Calculated properties

Formula, Space group, System, Theory, Remark, Result
bare TiSi2(001) in the C54 phase, -, "reaction HfCp2Cl2 → Hf(C5H5)2Cl* + Cl* (HfCp2Cl2 = dichlorobis(cyclopentadienyl)hafnium), 1.57 nm² cell", RPBE//r²SCAN+rVV10, not checked against measurements; the slab has a lower form, reaction energy from the separated reactants to the adsorbed products 0.04 eV
gaseous GeBrI, -, name: bromoiodogermylene, PBE0-D3(BJ)//ωB97X-D3(BJ), not checked against measurements, adiabatic ionisation potential (AIP) 9.16 eV; electron affinity (adiabatic) 1.78 eV
PdHf2, Fd-3m, r2SCAN structure, r²SCAN+SOC + Boltzmann transport with a constant mean free path, "the same calculation in r2SCAN missed its lab check; it has a gap, or nearly one, in some functional, so may be no metal", Hall carrier concentration n_H at 295 K (from the magnitude of the mean R_H) 1.12 ×10²² cm⁻³; Hall mobility per nm of mean free path at 295 K 2.03 cm² V⁻¹ s⁻¹
a free-standing (100) film of 6 cation layers cut from monoclinic (P21/c) Hf0.5Zr0.5O2, -, "Hf and Zr in alternate planes, with 2 × (O replaced by NH) on each face per 27 Å² cell", r²SCAN+rVV10, not checked against measurements, "cation layer 1–2 spacing (surface layer = 1, avg. of both sides) 2.122 Å; cation layer 2–3 spacing (surface layer = 1, avg. of both sides) 2.782 Å; cation layer 3–4 spacing (surface layer = 1, avg. of both sides) 2.246 Å"
single Mo atom adsorbed on graphene, -, -, r²SCAN+rVV10, this method missed its lab check on metal adatoms; functionals disagree on its spin, ΔE_ads from the free atom (negative = exothermic) -0.296 eV
amorphous Ga-Zn mixed oxide with a molar Ga-to-Zn ratio of 1:1, -, "O atom (bonded to 2 Ga and 1 Zn; 3.05 Å from the defect) at an O vacancy (charge +2; the missing O was bonded to 1 Ga and 2 Zn; nearest metals Ga at 1.8 Å, Zn at 2.1 Å, Zn at 2.2 Å, Ga at 3.2 Å and Zn at 3.5 Å)", r2SCAN, such values missed their lab check; a learned potential made the glass, NQCC C_Q for ¹⁷O 5.36 MHz; asymmetry η_Q of the quadrupole coupling tensor 0.14
gaseous Ag(OEt), -, -, PBE0-D3(BJ), -, r(Ag-O) between the central atom and the ligand 2.028 Å; IAO partial charge of the central Ag atom 0.59 e; Bader charge of the central Ag atom 0.55 e
c-Si, -, "complex formed by a substitutional Ga atom and C in an interstitial position, net spin 1 μB at charge 0 and 0 μB at charge -1, in a metastable form at charge 0", HISS + one-dimensional multiphonon theory with HSE06 coupling, "other routes probably dominate; such values missed their lab check badly, and real capture can be far faster", "σ_n (direct multiphonon, 300 K, q = 0) 6.5e-18 cm²"